Computed values

1. Ga on Si's site near the interface of SiO2 on the polar faces of Al0.25Ga0.75N, 6.0 Å into the amorphous SiO2 from interface 1, the metal face, (0001), of Al0.25Ga0.75N against SiO2, at a site bonded to 4 O: DFT-HSE06 (remark: one site in one model; includes a wider rearrangement of the stack; this method missed its lab check) 0/-1 CTL relative to the Al0.25Ga0.75N VBM 0.68 eV, EC − Et (0/-1, Al0.25Ga0.75N) 3.04 eV, E(0/-1) − EV, with EV of amorphous SiO2 1.71 eV, conduction band minimum of amorphous SiO2 minus the (0/-1) charge transition level 5.77 eV